| Crystal | Case | Functional | Remark | (-1/-2) charge transition level above the VBM of 4H-SiC [eV] |
|---|---|---|---|---|
| C_i near SiO2/4H-SiC on the polar (0001) and (0001̄) faces (model 3) | 5.0 Å into amorphous SiO2 from interface 2 (C face, (000-1), of 4H-SiC), bonded to 1 O + 1 Si at charge +2 and to 1 O + 2 Si at charge -2 | TASK | one site in one model; one charge is only metastable; includes a wider rearrangement of the stack; the defect moves or rebonds away from this site; the same calculation in HSE06 missed its lab check | 4.43 |